Simulation summary

| Compound | Symmetry | System | Theory | Remark | Formation enthalpy [eV] |
|---|---|---|---|---|---|
| MgZn6O7 | Cm, #8 | neutral Vac_Zn (site 4 of 6), 28-atom supercell, elemental reference states | GGA-PBEsol | - | 5.59 |
| Ca2IrB | R3m, #160 | neutral Vac_Ca (site 2 of 2), 28-atom supercell, elemental reference states | mBEEF | doubtful: it includes the strain energy of another functional's geometry | 1.65 |
| LiAgBi2Se4 | P2/m, #10 | neutral Ag_Bi (site 1 of 2), 32-atom supercell, elemental reference states | r²SCAN | - | 1.37 |
| Ta4Nb2TiC7 | Cm, #8 | neutral Ta_Nb (site 2 of 2), 42-atom supercell, elemental reference states | HSE | doubtful: it includes the strain energy of another functional's geometry | -0.15 |
| Ti6Ru7Al16 | Fm-3m | neutral Al-on-Ti antisite, 29-atom cell, from the pure elements | HSE | doubtful: it includes the strain energy of another functional's geometry | -1.37 |
| MnFe2Ni | I4/mmm, #139 | neutral Vac_Ni, 36-atom supercell, elemental reference states | GGA-PBEsol | doubtful | 3.56 |
| CaMgSn6 | P4/mmm | neutral Ca vacancy, 32-atom cell, from the pure elements | r2SCAN+SOC | doubtful: it includes the strain energy of another functional's geometry | 1.94 |
| In2GaSb3 | P3m1, #156 | neutral In_Sb (site 4 of 6), 36-atom supercell, elemental reference states | PET-OMAD-S (machine-learned potential) | - | 1.38 |
| RhPtNiAl3 | P4mm, #99 | neutral N_i, 24-atom supercell, elemental reference states | OFR2 | doubtful: it includes the strain energy of another functional's geometry | 0.84 |
| Y2MnS4 | Cmc2_1, #36 | neutral Vac_S (site 3 of 4), 28-atom supercell, elemental reference states | r2SCAN+rVV10 | not the ground state | 4.80 |
| HfPtAl | P-62c, #190 | neutral Vac_Pt (10-fold site), 36-atom supercell, elemental reference states | HSE | doubtful: it includes the strain energy of another functional's geometry | 4.56 |
| Hf3TiS4Se4 | P-3m1, #164 | neutral Vac_Se (next to 3 Hf), 36-atom supercell, elemental reference states | rVV10 | - | 3.38 |
| Nb3Mo3SnGe | R3 | neutral Ge-on-Sn antisite, 32-atom cell, from the pure elements | PET-MAD-S 1.6 (machine-learned potential) | - | -0.75 |
| Mg7Au2In | I4/mmm | neutral Mg-on-Au antisite, 50-atom cell, from the pure elements | r²SCAN | - | 2.54 |
| Ag6InAl | R-3, #148 | neutral In_Al, 32-atom supercell, elemental reference states | PET-OMat-S (machine-learned potential) | - | -0.12 |
| Mg2ScPd3 | P4/mmm, #123 | neutral Vac_Pd (next to 8 Mg and 6 Pd), 48-atom supercell, elemental reference states | PET-OMAD-S (machine-learned potential) | - | 1.42 |
| NiCu3 | I4/mmm, #139 | neutral H_i, Cu-rich case, periodic cell with 32 atoms | MACE-MPA-0 (machine-learned potential) | - | -0.06 |
| Ge4Si11C | Cm, #8 | neutral C_Si (site 11 of 11), 32-atom supercell, elemental reference states | PET-OMat-S (machine-learned potential) | - | 1.25 |
| Zr6AuSn2 | P31m, #157 | neutral Au_Zr (13-fold site), 27-atom supercell, elemental reference states | rev-vdW-DF2 | doubtful: it includes the strain energy of another functional's geometry | 1.01 |
| Pb4SeTe3 | C2/m, #12 | neutral Vac_Se, 48-atom supercell, elemental reference states | GGA-PBEsol | - | 2.25 |
| Na2AgP | Cmcm, #63 | neutral Ag_i, 32-atom supercell, elemental reference states | GGA-PBEsol | - | 1.43 |
| Ga4PAsSb2 | Amm2 | neutral P interstitial, 32-atom cell, from the pure elements | r²SCAN | - | 2.13 |
| SrAu2Al2 | P4/nmm, #129 | neutral Vac_Sr, 40-atom supercell, elemental reference states | OFR2 | doubtful: it includes the strain energy of another functional's geometry | 3.46 |
| La3YGa4 | P4/mmm, #123 | neutral Vac_La (8-fold site), 32-atom supercell, elemental reference states | GGA-PBEsol | - | 2.09 |